First-principles data

formula	case	method	remark	result
Ge substituting for one Mo atom at a depth of 3.1 Å in Si-terminated tetragonal MoSi₂(112)	-	rev-vdW-DF2	-	height of Ge above the clean surface's top atoms -2.44 Å; displacement of Ge from the lattice site 0.64 Å; distance from Ge to the nearest Si 2.60 Å; distance from Ge to the nearest Mo 2.79 Å; Bader charge of Ge -0.02 e; largest displacement of a host atom 1.03 Å
polar orthorhombic (Pca21) HfO2 with Mg on 3.12% of the cation sites and compensating vacancies on 1.56% of the O sites	(001) film at +3% biaxial strain, one quasi-random Hf31MgO63 cell, uniform polarization reversal with the polar and spacer layers swapping roles	r2SCAN+rVV10	not checked against measurements	energy of the reversed state relative to the start, with the dopants left in place 8.0 meV per formula unit; spontaneous polarization (half the charge switched along c) 38.7 μC/cm²